compound & symmetry & theory & result \\
\hline
Ba$_{2}$OI$_{2}$ & Ibam, orthorhombic & r2SCAN+rVV10 shifted to the HSE06 gap & RI (long-wavelength limit) 1.93; optical dielectric constant 3.72; RI at 589 nm 1.98; birefringence Δn at long wavelengths 0.020; optical anisotropy Δn (589 nm) 0.021; Abbe number V$_{d}$ 28 \\
K$_{2}$BiF$_{5}$ (potassium pentafluorobismuthate(III)) & Pnma, orthorhombic & r2SCAN shifted to the HSE06 gap+SOC & RI (long-wavelength limit) 1.58; optical dielectric constant 2.50; RI at 589 nm 1.60; birefringence Δn at long wavelengths 0.021; optical anisotropy Δn (589 nm) 0.023; Abbe number V$_{d}$ 39 \\
Li$_{3}$Bi$_{2}$PuS$_{6}$ & C2/m, monoclinic & r2SCAN shifted to the HSE06 gap & RI (long-wavelength limit) 2.58; optical dielectric constant 6.65; RI at 589 nm 2.71; birefringence Δn at long wavelengths 0.112; optical anisotropy Δn (589 nm) 0.133; direct optical absorption onset E$_{onset}$ at 1 μm⁻¹ 3.48 eV \\
MgTe & Fm-3m & r2SCAN shifted to the HSE06 gap+SOC & RI (long-wavelength limit) 2.75; optical dielectric constant 7.59; RI at 589 nm 3.01; direct optical absorption onset E$_{onset}$ at 1 μm⁻¹ 2.89 eV; calculated onset energy in excess of the band gap E$_{g}$ 2.09 eV; direct optical absorption onset E$_{onset}$ at 10 μm⁻¹ 3.28 eV \\
In3GaF6 & Fm-3m & r2SCAN shifted to the HSE06 gap & RI (long-wavelength limit) 1.99; optical dielectric constant 3.97; RI at 589 nm 2.13; Abbe number V$_{d}$ 8.1; direct optical absorption onset E$_{onset}$ at 1 μm⁻¹ 2.93 eV; calculated onset energy in excess of the band gap E$_{g}$ 0.00 eV \\
Pb2HfS4 & Pbam & r2SCAN shifted to the HSE06 gap+SOC & RI (long-wavelength limit) 3.15; optical dielectric constant 9.93; RI at 589 nm 3.78; birefringence Δn at long wavelengths 0.312; optical anisotropy Δn (589 nm) 0.570; direct optical absorption onset E$_{onset}$ at 1 μm⁻¹ 1.73 eV \\
C$_{6}$H$_{4}$Cl$_{2}$N$_{2}$Ni & Pnma, orthorhombic & r2SCAN+rVV10 shifted to the HSE06 gap & RI (long-wavelength limit) 1.80; optical dielectric constant 3.25; RI at 589 nm 1.85; birefringence Δn at long wavelengths 0.318; optical anisotropy Δn (589 nm) 0.349; Abbe number V$_{d}$ 25 \\
Cs2Al2O(AsO4)2 & P-1 & r2SCAN shifted to the HSE06 gap & RI (long-wavelength limit) 1.60; optical dielectric constant 2.56; RI at 589 nm 1.61; birefringence Δn at long wavelengths 0.029; optical anisotropy Δn (589 nm) 0.031; Abbe number V$_{d}$ 60 \\
Ag4RhF7 & C2/m & r2SCAN shifted to the HSE06 gap & RI (long-wavelength limit) 1.86; optical dielectric constant 3.46; RI at 589 nm 2.00; birefringence Δn at long wavelengths 0.086; optical anisotropy Δn (589 nm) 0.078; direct optical absorption onset E$_{onset}$ at 1 μm⁻¹ 2.10 eV \\
K3In3RhO8 & R-3m & r2SCAN shifted to the HSE06 gap & RI (long-wavelength limit) 1.98; optical dielectric constant 3.94; RI at 589 nm 2.04; birefringence Δn at long wavelengths 0.197; optical anisotropy Δn (589 nm) 0.231; direct optical absorption onset E$_{onset}$ at 1 μm⁻¹ 2.03 eV \\
LiBiO$_{2}$ & Ibam, orthorhombic & r2SCAN+rVV10 shifted to the HSE06 gap & RI (long-wavelength limit) 2.24; optical dielectric constant 5.00; RI at 589 nm 2.36; birefringence Δn at long wavelengths 0.196; optical anisotropy Δn (589 nm) 0.277; Abbe number V$_{d}$ 13 \\
LiTlPdO$_{4}$ & Imma, orthorhombic & r2SCAN shifted to the HSE06 gap & RI (long-wavelength limit) 2.34; optical dielectric constant 5.49; RI at 589 nm 2.49; birefringence Δn at long wavelengths 0.148; optical anisotropy Δn (589 nm) 0.179; direct optical absorption onset E$_{onset}$ at 1 μm⁻¹ 3.11 eV \\
Mn$_{2}$ScInO$_{6}$ & R3, rhombohedral & r2SCAN+U shifted to the HSE06 gap & RI (long-wavelength limit) 2.63; optical dielectric constant 6.94; RI at 589 nm 2.80; birefringence Δn at long wavelengths 0.003; optical anisotropy Δn (589 nm) 0.975; direct optical absorption onset E$_{onset}$ at 1 μm⁻¹ 1.71 eV \\
Ca$_{4}$SiI$_{4}$ & C2/m, monoclinic & r2SCAN+rVV10 shifted to the HSE06 gap & RI (long-wavelength limit) 2.42; optical dielectric constant 5.87; RI at 589 nm 2.90; birefringence Δn at long wavelengths 0.096; optical anisotropy Δn (589 nm) 0.145; direct optical absorption onset E$_{onset}$ at 1 μm⁻¹ 1.24 eV \\
xanthiosite (nickel orthoarsenate) & - & r2SCAN+U shifted to the HSE06 gap & RI (long-wavelength limit) 1.91; optical dielectric constant 3.65; RI at 589 nm 1.95; birefringence Δn at long wavelengths 0.056; optical anisotropy Δn (589 nm) 0.058; Abbe number V$_{d}$ 37 \\
Cs$_{2}$KPaF$_{8}$ & I$\bar{4}$m2, tetragonal & r2SCAN shifted to the HSE06 gap & RI (long-wavelength limit) 1.50; optical dielectric constant 2.24; RI at 589 nm 1.51; birefringence Δn at long wavelengths 0.001; optical anisotropy Δn (589 nm) 0.001; Abbe number V$_{d}$ 64 \\